DFT results

gaseous MoO(NH2)⁻, triplet, anion of: amidooxomolybdenum by r2SCAN-D4//ωB97X-D3(BJ) -> ΔE_elec (quintet − triplet) -0.01 eV